DFT results

tetragonal ZrO2 ([110] axis strained uniaxially by +3%) was studied in GW (G₀W₀@PBE), where its computed direct band gap equals 5.359 eV. As measured, ZrO2 (tetragonal, P42/nmc) has a smallest direct gap of 5.87 eV (film, nanostructure, 5 nm layers in Al2O3 nanolaminate, Al2O3 absorption subtracted, optical transmission and reflection).